With r2SCAN, we obtain for an O vacancy with added H and F near the interface of amorphous Al2O3 on β-Ga2O3(-201) (at a depth of 1.1 Å in amorphous Al₂O₃ from interface 1) (remark: one site in one model; shallow levels aren't counted; its depth differs with its charge) a stable charge across the gap of β-Ga2O3 of 2 e.